Simulation summary

compound, case, method, remark, result
OH-terminated amorphous HfO2 (6.7 OH nm⁻²), "reaction Mo(cht)(CO)3 → Mo(cht)(CO)2* + CO (Mo(cht)(CO)3 = tricarbonyl(cycloheptatriene)molybdenum), supercell area 1.19 nm², p_gas = 10 Pa", transition-state theory on rev-vdW-DF2//r2SCAN+rVV10, this method missed its lab check on sticking probabilities; one patch of a glass that a learned potential made; the saddle may be that of another motion, Arrhenius activation energy of the reaction from the adsorbed state (250 °C) 1.81 eV; log10 of the rate constant of the reaction from the adsorbed state in s⁻¹ (250 °C) -5.4; log10 of the reverse rate constant in s⁻¹ (250 °C) 6.3; log10 of the reaction probability per collision (250 °C) -15.3
clean (100) surface of TiN, "reaction [C8H17O3P]H* + MoCl5 → [C8H17O3P]MoCl4* + HCl at a full inhibitor layer of octylphosphonic acid (bound by OctPO3H2 → PC8H18O3* + ½ H2; 5.0 per nm²), less one molecule per cell,, supercell area 1.78 nm², p_gas = 10 Pa", transition-state theory on r2SCAN+rVV10, "not checked against measurements; an unconfirmed saddle; each molecule is taken to wait as the bound ion; the adsorbed precursor is ionized, so this holds only at about one per cell; with estimated vibrations", Arrhenius activation energy of the reaction from the adsorbed state (400 °C) 0.99 eV; log10 of the prefactor of the reaction from the adsorbed state in s⁻¹ (400 °C) 10.8; log10 of the rate constant of the reaction from the adsorbed state in s⁻¹ (400 °C) 3.3
α-cristobalite SiO2(101) slab terminated with chlorine at 4.9 atoms/nm², "reaction Mo(PhEt)2 → Mo(PhEt)* + PhEt (Mo(PhEt)2 = bis(ethylbenzene)molybdenum), supercell area 1.63 nm², p_gas = 10 Pa", transition-state theory on HSE06-D3(BJ)//r2SCAN+rVV10, r2SCAN+rVV10 missed its lab check on sticking probabilities; a higher saddle may lie on the way; a lower path may exist; an upper limit, Arrhenius activation energy of the reaction from the adsorbed state (250 °C) 2.55 eV; log10 of the rate constant of the reaction from the adsorbed state in s⁻¹ (250 °C) -11.1; log10 of the reaction probability per collision (250 °C) -23.1
bare (110) face of tungsten, "reaction [C6H5N]H* + Hf(NMe2)4 → [C6H5N]Hf(NMe2)3* + HNMe2 (Hf(NMe2)4 = tetrakis(dimethylamido)hafnium) at a full inhibitor layer of aniline (bound by aniline → C6H6N* + ½ H2; 2.7 per nm²), less one molecule per cell,, supercell area 1.48 nm², p_gas = 10 Pa", transition-state theory on rev-vdW-DF2//r2SCAN+rVV10, not checked against measurements; its electronic state is in doubt; with estimated vibrations, Arrhenius activation energy of the reaction from the adsorbed state (250 °C) 0.36 eV; log10 of the rate constant of the reaction from the adsorbed state in s⁻¹ (250 °C) 5.0; log10 of the reverse rate constant in s⁻¹ (250 °C) 8.1; log10 of the reaction probability per collision (250 °C) -6.7